First-principles data

At the DFT-r2SCAN level, the (021) surface of Zr3TaN2 (Cmcm) shows a surface energy γ of 2.42 J/m².
At the r2SCAN+rVV10 level, tetragonal CsRb(SH)(SeH) (P4, No. 75) shows a shear modulus μ of 11 GPa and an elastic modulus of 27 GPa.